Computed values

Formula, Space group, Functional, Result
murchisite (Cr5S6), -, DFT (r2SCAN), bulk modulus 82 GPa
paraelectric lithium metatantalate(01-15), -, DFT (r2SCAN), surface energy 1.26 J/m²
AlFe2Ho, R-3m, DFT (r2SCAN), density 7.80 g/cm³; energy above competing phases 31 meV/atom; states at Fermi level 0.61 per eV per atom
Ti3Sc2Ge4, P2_1/c, DFT (r2SCAN), width of the hyperbolic range of photon energy 0.00 eV; chroma C* 3; lightness L* 74; redness a* 0.00; yellowness b* 3; least plasma energy over polarisations 2.14 eV